First-principles data

Task: estimate the r2SCAN+rVV10 result for an SnS-type monolayer of PbSnSeTe (Sn and Se above, Pb and Te below) (uniform polarization reversal at fixed lattice, s is the path length over all atoms) (remark: not checked against measurements).
Answer: metal-atom polar displacement along the armchair axis (s = 0.11 Å) 0.29 Å, metal-atom polar displacement along the armchair axis (s = 0.29 Å) 0.19 Å, metal-atom polar displacement along the armchair axis (s = 0.42 Å) 0.10 Å, metal-atom polar displacement along the armchair axis (s = 0.56 Å) -0.01 Å, metal-atom polar displacement along the armchair axis (s = 0.68 Å) -0.11 Å and metal-atom polar displacement along the armchair axis (s = 0.8 Å) -0.18 Å